ScV2B6 in P6/mmm, P6/mmm order with 42% unlike pairs by HSE06 (remark: doubtful: it includes the strain energy of another functional's geometry) => energy relative to the P6/mmm order with 50% unlike pairs -18.75 meV/atom
Al2B6Zn in P63/mmc by LDA (remark: doubtful: it includes the strain energy of another functional's geometry) => energy relative to the P6/mmm order with 50% unlike pairs 4.797 meV/atom